- NaBeAs [P4/nmm, no. 129]: DFT (PBEsol) (remark: doubtful: two programs disagree under PBEsol) lattice thermal conductivity along the c axis at 300 K 3.665 W/(m K)
- Cd2Zn2S3Se [P3m1, no. 156]: DFT (r2SCAN) (remark: doubtful) lattice thermal conductivity along the c axis at 300 K 3.400 W/(m K)
- In3AlAs2Sb2 [P3m1, no. 156]: DFT (r2SCAN) (remark: doubtful) lattice thermal conductivity along the c axis at 300 K 6.763 W/(m K)
- Cd3MgS2Te2 [R3m]: DFT (PBEsol) (remark: doubtful: two programs disagree under PBEsol) lattice thermal conductivity along the c axis at 300 K 1.901 W/(m K)